{"formula": "Zr2Ni3Pd3", "sg": "P3m1, No. 156", "xc": "r²SCAN", "average volume per atom [Å³ per atom]": 14.5}
{"formula": "Tm7P3S6", "sg": "P-31m", "case": "gap: HSE06, wavelength: 589, thickness: 500", "xc": "r2SCAN+rVV10 with independent particles and HSE06's gap, where absorption reaches 1 per μm", "remark": "by direct transitions alone, 1.09 eV above the indirect gap", "optical absorption edge taken at α = 1 μm⁻¹ [eV]": 2.12}
{"formula": "Be2WMoN4", "sg": "Pmn2_1, No. 31", "xc": "r²SCAN", "density ρ [g cm⁻³]": 8.32, "E_hull (compound itself excluded from the hull) [meV/atom]": -3, "cohesive energy per atom [eV/atom]": 5.96}
{"formula": "Ca3CdSe4", "sg": "I4/mmm, No. 139", "case": "(0 0 1)-oriented surface", "xc": "r2SCAN+rVV10", "surface energy γ [J/m^2]": 0.54}
{"formula": "SrPr2Sc2O7", "sg": "P2_1, No. 4", "xc": "r2SCAN+rVV10, without spin-orbit coupling, averaged at 300 K, over all directions", "average hole effective mass [m_e]": 5.11}
{"formula": "MgGeV2O8", "sg": "C2/m, No. 12", "case": "(1 1 -2)-oriented surface", "xc": "r²SCAN", "surface energy γ [J/m^2]": 0.72}
{"formula": "In2SiSe4", "sg": "I222, No. 23", "xc": "r2SCAN+rVV10", "static dielectric constant for point-charge screening": 18.3}
{"formula": "Sc2Zr3C5", "sg": "R-3m, No. 166", "xc": "r²SCAN", "average volume per atom [Å³ per atom]": 13.0}
{"formula": "AgRhTe4", "sg": "Cmcm, No. 63", "xc": "r2SCAN+rVV10", "bulk modulus B [GPa]": 52}
{"formula": "CsMgMnSbO6", "sg": "P-1", "xc": "GGA-PBEsol", "bulk modulus B [GPa]": 76}
{"formula": "CaHf(BO3)2", "sg": "R-3, No. 148", "case": "(10-17)-oriented surface", "xc": "r²SCAN", "surface energy γ [J/m^2]": 0.99}
{"formula": "AlRhO3", "sg": "R-3, No. 148", "xc": "r²SCAN", "ΔH_f [eV/atom]": -2.02}
{"formula": "AgCo2Se4", "sg": "C2/m, No. 12", "xc": "r2SCAN+rVV10, harmonic", "softest optical mode frequency at the Γ point (r2SCAN, negative for an unstable mode) [1/cm]": 37, "r2SCAN frequency of the highest-lying Γ phonon before the LO-TO correction [1/cm]": 295, "lowest cell-doubling phonon frequency (r2SCAN, negative if imaginary) [1/cm]": 21, "max. imag. phonon freq. (r2SCAN, listed as negative, 0 if none) [1/cm]": 0, "maximum phonon energy ħω_max (r²SCAN) [1/cm]": 303, "phonon DOS centroid (r2SCAN) [1/cm]": 179}
{"formula": "Ni3In2Si2", "sg": "P21/m", "xc": "r²SCAN", "bulk modulus B [GPa]": 97}
{"formula": "GaSn2Bi", "sg": "I-42d, No. 122", "xc": "r2SCAN+rVV10", "shear modulus [GPa]": 21, "Young modulus [GPa]": 55}
{"formula": "Ga5As4", "sg": "I-4m2, No. 119", "xc": "r2SCAN+rVV10", "theoretical band-gap energy [eV]": 0.00}
{"formula": "LiCu2Se2", "sg": "P-42_1m, No. 113", "case": "(0 0 1)-oriented surface", "xc": "r²SCAN", "surface energy γ [J/m^2]": 0.42}
{"formula": "La3Bi5O12", "sg": "P-1, No. 2", "xc": "r2SCANh", "theoretical band-gap energy [eV]": 2.91}
{"formula": "NaHoCd2O4", "sg": "Cmmm", "xc": "an optimally tuned hybrid (PBE-based)", "remark": "4f levels left out", "theoretical smallest vertical gap minus fundamental gap at the optimally tuned hybrid level [eV]": 0.00, "short-range HFX fraction α_SR (tuned) [%]": 22.0, "spread of the Wannier function used for tuning [Å²]": 1.28}
{"formula": "MgCd3Sb8Si2Br16", "sg": "P3m1, No. 156", "xc": "r2SCAN+rVV10", "shear modulus [GPa]": 8, "Young modulus [GPa]": 21}
{"formula": "Ca5Y2O8", "sg": "Immm", "case": "ion: Cu, by: interstitial, directions: 1", "xc": "r2SCAN (on a learned potential's structures, which DFT didn't relax again where its forces were small, with any size correction from that potential's own relaxations)", "lowest energy barrier for long-range migration of interstitial Cu [eV]": 4.15}
{"formula": "ThMn7Pt24", "sg": "P4/mmm", "xc": "r²SCAN", "average volume per atom [Å³ per atom]": 15.6}
{"formula": "NaSr5GeSe5", "sg": "Cm, No. 8", "xc": "r²SCAN", "average volume per atom [Å³ per atom]": 30.2}
{"formula": "Sr5GdYAl(BO3)6", "sg": "P1, No. 1", "xc": "HSE", "theoretical smallest direct band-gap energy E_g,dir [eV]": 2.08}
{"formula": "Ba2La2Bi2Sb", "sg": "R-3m", "xc": "r2SCAN+rVV10", "remark": "the magnetic order is undecided", "site magnetic moment (max.) [Bohr magnetons]": 0.06, "magnetization [T]": 0.04}
{"formula": "Dy2Ge2O7", "sg": "Fd-3m", "xc": "r²SCAN", "bulk modulus B [GPa]": 221}
{"formula": "NaCaScSe3", "sg": "C2/m, No. 12", "case": "Se-site As (AsSe)", "xc": "the study of a defect (r2SCAN, against HSE06's band edges)", "defect formation enthalpy at mid-gap E_F under the growth conditions most favourable to the defect [eV]": 0.83}
{"formula": "Mg7FeSi4O16", "sg": "P-1, No. 2", "xc": "r2SCAN+U", "density ρ [g cm⁻³]": 3.38, "E_hull (compound itself excluded from the hull) [meV/atom]": 1}
{"formula": "La2Gd2Si2O7S3", "sg": "I4_1/amd, No. 141", "xc": "r²SCAN", "density ρ [g cm⁻³]": 5.63, "E_hull (compound itself excluded from the hull) [meV/atom]": -7, "cohesive energy per atom [eV/atom]": 6.56}
{"formula": "Co15CuB16", "sg": "Pm, No. 6", "xc": "r²SCAN", "average volume per atom [Å³ per atom]": 7.6}
{"formula": "BaMgO2", "sg": "P3121", "xc": "HSE", "theoretical smallest direct band-gap energy E_g,dir [eV]": 4.82, "theoretical E_g (with SOC) [eV]": 4.70}
{"formula": "MnSn2", "sg": "I4/mcm, No. 140", "xc": "r²SCAN", "theoretical band-gap energy [eV]": 0.00}